When Zr2NbMoC4 (space group R3m, rhombohedral) is calculated with DFT-r2SCAN, the reflectance (450 nm) is 38 %, the reflectance (550 nm) is 43 %, the reflectance (633 nm) is 48 % and the reflectance (650 nm) is 51 %.

When ScMgIn (space group P3m1, trigonal) is calculated with DFT-r2SCAN, the reflectance (450 nm) is 54 %, the reflectance (550 nm) is 56 %, the reflectance (633 nm) is 55 % and the reflectance (650 nm) is 55 %.

When HfTa3C2 (space group P-3m1, trigonal) is calculated with DFT-r2SCAN, the reflectance (450 nm) is 44 %, the reflectance (550 nm) is 47 %, the reflectance (633 nm) is 49 % and the reflectance (650 nm) is 49 %.

We ran r2SCAN+rVV10 on Rb4CePa3S12 (space group Im-3m, cubic) and found that its reflectance (450 nm) is 22 %, its reflectance (550 nm) is 26 %, its reflectance (633 nm) is 25 % and its reflectance (650 nm) is 24 %.

When B2 indium(II) telluride is calculated with r2SCAN+rVV10, the reflectance (450 nm) is 57 %, the reflectance (550 nm) is 27 %, the reflectance (633 nm) is 46 % and the reflectance (650 nm) is 48 %.

We ran DFT-r2SCAN on Mg4Ru (space group I4/m, tetragonal) and found that its reflectance (450 nm) is 61 %, its reflectance (550 nm) is 47 %, its reflectance (633 nm) is 46 % and its reflectance (650 nm) is 46 %.

We ran DFT-r2SCAN on ScRhIrZn (space group F-43m, cubic) and found that its reflectance (450 nm) is 42 %, its reflectance (550 nm) is 54 %, its reflectance (633 nm) is 55 % and its reflectance (650 nm) is 56 %.

When LaNiPdSn2 (space group P4/nmm, tetragonal) is calculated with DFT-r2SCAN, the reflectance (450 nm) is 37 %, the reflectance (550 nm) is 46 %, the reflectance (633 nm) is 52 % and the reflectance (650 nm) is 52 %.

When Sr2IrPtZn6 (space group Fm-3m, cubic) is calculated with DFT-r2SCAN, the reflectance (450 nm) is 39 %, the reflectance (550 nm) is 34 %, the reflectance (633 nm) is 31 % and the reflectance (650 nm) is 30 %.

When BaAgZnGe2 (space group I-4m2) is calculated with DFT-r2SCAN, the reflectance (450 nm) is 48 %, the reflectance (550 nm) is 47 %, the reflectance (633 nm) is 47 % and the reflectance (650 nm) is 47 %.

We ran DFT-r2SCAN on Y4Rh9Si5 (space group R-3m, rhombohedral) and found that its reflectance (450 nm) is 49 %, its reflectance (550 nm) is 64 %, its reflectance (633 nm) is 63 % and its reflectance (650 nm) is 63 %.

When YAsSe (space group P4/nmm, tetragonal) is calculated with DFT-r2SCAN, the reflectance (450 nm) is 22 %, the reflectance (550 nm) is 39 %, the reflectance (633 nm) is 56 % and the reflectance (650 nm) is 57 %.

We ran DFT-r2SCAN on Au2InSb (space group R-3m, rhombohedral) and found that its reflectance (450 nm) is 78 %, its reflectance (550 nm) is 79 %, its reflectance (633 nm) is 79 % and its reflectance (650 nm) is 80 %.

When Sr2Zn2Bi3 (space group Cmcm, orthorhombic) is calculated with r2SCAN+rVV10, the reflectance (450 nm) is 52 %, the reflectance (550 nm) is 50 %, the reflectance (633 nm) is 50 % and the reflectance (650 nm) is 50 %.

We ran DFT-r2SCAN on ZrCo4Al (space group F-43m, cubic) and found that its reflectance (450 nm) is 52 %, its reflectance (550 nm) is 55 %, its reflectance (633 nm) is 59 % and its reflectance (650 nm) is 60 %.

We ran DFT-r2SCAN on PdAu6Zn8 (space group R-3, rhombohedral) and found that its reflectance (450 nm) is 65 %, its reflectance (550 nm) is 73 %, its reflectance (633 nm) is 78 % and its reflectance (650 nm) is 78 %.